Q: What does r2SCAN give for a (110)-oriented tetragonal VHf₂C₃ surface (space group I4/mmm) (9.0 Å film)?
A: The work function is 3.72 eV.

Task: estimate the PET-OMat-S (machine-learned potential) result for a Se substitutional on Bi (SeBi) in tetragonal BiZnSrF (space group P4/nmm) (1 in 8).
Answer: energy of substitution -1.11 eV

Q: What does PBEsol+D3 give for a P substitutional on Se (PSe) (site 2 of 6) in monoclinic Cd₂MgSe₃ (space group Cm) (1 in 12) (remark: doubtful: it includes the strain energy of another functional's geometry)?
A: The energy of substitution is 2.29 eV.

Task: estimate the EAM (force field) result for trigonal Al₅Ag (space group P3̄m1).
Answer: lowest zone-centre optic mode frequency (negative when imaginary) 50.19 cm^-1

Q: What does HSE06 give for Sr substituting for Sc in AlB2-type ScB2 (space group P6/mmm) (1 in 8)?
A: The energy of substitution is 5.12 eV.

Q: What does r2SCAN give for tetragonal MoVO₅ (space group P4/n)?
A: The calculated widest band gap in the vicinity of the Fermi level is 1.488 eV and the calculated E_LUMO − E_HOMO is 0.742 eV.
In experiments on it, the optical gap is 0.9 eV (direct allowed plot, lower of two edges, photoacoustic spectroscopy).

Q: What does MACE-MPA-0 (machine-learned potential) give for triclinic Hg₄MgCa₃As₄ (space group P1)?
A: The Θ_D (elastic) is 150.3 K.

Task: estimate the r2SCAN result for rhombohedral GaNa₃F₆ (space group R3̄).
Answer: cell parameter a 5.624 angstrom and c-axis length 13.66 angstrom

Task: estimate the PBEsol result for a Sr substitutional on La (SrLa) (next to 3 S and 3 Se) in rhombohedral La₈AsSe₄S₃ (space group R3̄m) (1 in 16).
Answer: energy of substitution 0.23 eV

Task: estimate the PET-MAD-S 1.6 (machine-learned potential) result for a (100)-oriented monoclinic Sn₂Si₅ surface (space group C2/m) (16.4 Å film, hydrogen-capped).
Answer: surface energy referenced to the bulk and molecular H₂ 0.472 J/m²

Q: What does HSEsol give for monoclinic CrMoAs₂P₂ (space group Cm)?
A: The calculated band gap is 0.00 eV.

Task: estimate the PBEsol result for tetragonal V₄TiTa₃Si₄ (space group I4mm).
Answer: calculated band gap 0.00 eV

Q: What does HSE12 give for the (100) surface of LaCoNiP2 (space group I-4m2) (5.7 Å film) (remark: doubtful: it includes the strain energy of another functional's geometry)?
A: The surface energy per unit area is 1.57 J/m².

Task: estimate the HSE06 result for orthorhombic Ni₂SrBa₃O₈ (space group Amm2).
Answer: largest atomic spin magnetic moment 0.055 μB

Q: What does TM give for neutral Ar at an interstitial site (Arᵢ) in rhombohedral Po (space group R3̄m) (32-atom cell, from the pure elements) (remark: doubtful: it includes the strain energy of another functional's geometry)?
A: The formation enthalpy is 3.04 eV.

Q: What does r²SCAN+SOC give for Sc3Te2S2 (space group C2/m)?
A: The electronic density of states near the Fermi level (within about 0.2 eV) is 0.307 states/eV per atom.

Task: estimate the r²SCAN+rVV10 result for a neutral Si vacancy (12-fold site) in Ti2MoC2Si (space group P3m1) (48-atom cell, from the pure elements).
Answer: formation enthalpy 2.02 eV

Q: What does r2SCAN give for S substituting for Se (3-fold site) in Mo4GaSe8 (space group I-4m2) (1 in 16) (remark: doubtful: the cells may differ in a second way, such as a distortion that only some of them made, so their differences needn't come from the stated change)?
A: The electronic density of states near the Fermi level (within about 0.4 eV) is 0.280 states/eV per atom, the spin polarisation in the vicinity of the Fermi level is -15.93 %, the total magnetic moment per cell is 2 μB and the largest atomic spin magnetic moment is 0.218 μB.

Task: estimate the PBEsol result for an Au substitutional on Pb (AuPb) (site 1 of 4) in monoclinic Sn₃Pb₄S₆Se (space group Cm) (1 in 12).
Answer: calculated E_LUMO − E_HOMO 0.000 eV

Task: estimate the PBEsol result for rhombohedral Tl₂YNaCl₆ (space group R3̄).
Answer: volume per atom 28.9 A^3/atom

Task: estimate the r2SCAN result for cubic AgPtZrMg (space group F4̄3m).
Answer: formation energy -0.61 eV/atom

Task: estimate the PBEsol result for Fe2Ru3CoAl6 (space group Amm2).
Answer: calculated band gap 0.00 eV

Q: What does AM05 give for monoclinic AlGa₅PNAs₄ (space group Cm) (remark: doubtful: it includes the strain energy of another functional's geometry)?
A: The formation energy is -0.29 eV/atom.

Task: estimate the r²SCAN+SOC result for tetragonal CuIr₂Ti (space group P4/mmm).
Answer: electronic density of states near the Fermi level (within about 0.4 eV) 0.694 states/eV per atom

Q: What does PBEsol give for monoclinic Ga₂In₃As₄Sb (space group Cm)?
A: The B_0 is 57 GPa.

Q: What does PBEsol give for tetragonal Pt₂Rh₅ (space group I4/mmm) (remark: without LO-TO splitting)?
A: The highest Γ-point phonon frequency is 239 cm^-1.

Q: What does BEEF-vdW give for a Cu substitutional on Pd (CuPd) (site 2 of 3) in rhombohedral Pd₄Lu₃ (space group R3̄) (1 in 16)?
A: The energy of substitution is 1.26 eV.

Q: What does r²SCAN+SOC give for a Bi substitutional on P (BiP) (6-fold site) in monoclinic WP₂ (space group C2/m) (1 in 24) (remark: doubtful: it includes the strain energy of another functional's geometry)?
A: The energy of substitution is 3.34 eV.

Task: estimate the r2SCAN result for Pd substituting for Ni in Ni3Si (space group Pm-3m) (1 in 24).
Answer: cell parameter a 3.483 angstrom, ⟨d⟩ from the doped site to its 12 NNs 2.518 angstrom and volume change per atom 1.637 %

Task: estimate the PBEsol result for a film with its surfaces parallel to the (112̄0) planes of PdPtLa₂ (about 8 Å thick ({110} on the underlying cubic axes), with Lu for the outermost La).
Answer: mean distance to the closest neighbouring atom 2.746 angstrom, thickness excluding van der Waals radii 6.333 angstrom and minimum distance d_min from a substitution site to any atom in the rest of the slab 2.685 angstrom

Task: estimate the BEEF-vdW result for Mn substituting for Pd in Pd2In3 (space group P-3m1) (1 in 12) (remark: doubtful: it includes the strain energy of another functional's geometry).
Answer: energy of substitution 1.52 eV

Q: What does r2SCAN give for Mo substituting for Sr (12-fold site) in Ruddlesden–Popper Sr3Ti2O7 (space group I4/mmm) (1 in 12)?
A: The energy of substitution is 7.30 eV.